Simulation summary

| Formula | Space group | Case | Theory | Remark | Result |
|---|---|---|---|---|---|
| Gd2MnFe2 | Immm | external pressure of 5 GPa | GGA-PBEsol | - | DOS within ~0.2 eV of E_F 1.053 states/eV per atom; spin polarization near the Fermi level 1.47 %; maximum spin magnetic moment on a single atom 7.085 μ_B |
| K2HgSe2 | I4/mmm | - | DFT-LDA | doubtful: it includes the strain energy of another functional's geometry | E_f -0.8 eV atom⁻¹ |